Calculated properties

Crystal; Space group; System; Functional; Result
RbCuHfS3; Cmcm; -; an optimally tuned hybrid (PBE-based); "tuned share of exact exchange at short range 30.0 %; spread of the Wannier function that it's tuned on 2.34 Å²"
Cd12Zn4OTe15; R3m; (11-20) surface; DFT (r2SCAN); surface energy 0.5 J/m2